Computed values

According to r2SCAN+rVV10, W(BO3)2 (space group C2/m, No. 12) has a pressure coefficient of the band gap dE_g/dP of 46.7 meV/GPa, a calculated dE_g/d ln V of -1.30 eV, a calculated direct band gap deformation potential ∂E_g,dir/∂ln V of -1.30 eV and an inverse volume compressibility of 27.7 GPa. At the r²SCAN level, NaMnSb (space group P4/nmm, No. 129) shows a pressure coefficient of the band gap dE_g/dP of -44.0 meV/GPa, a calculated dE_g/d ln V of 1.41 eV, a calculated direct band gap deformation potential ∂E_g,dir/∂ln V of 0.93 eV, a d ln M/d ln V of 0.22 and an inverse volume compressibility of 32.2 GPa.